First-principles data

Task: estimate the HSE12s result for PtAl (space group Pmmn).
Answer: lowest zone-center optical phonon frequency (negative if imaginary) 38.60 cm-1

Task: estimate the HSE06 hybrid DFT result for PtSnO (space group P3m1) (remark: doubtful: it includes the strain energy of another functional's geometry).
Answer: formation energy -0.47 eV per atom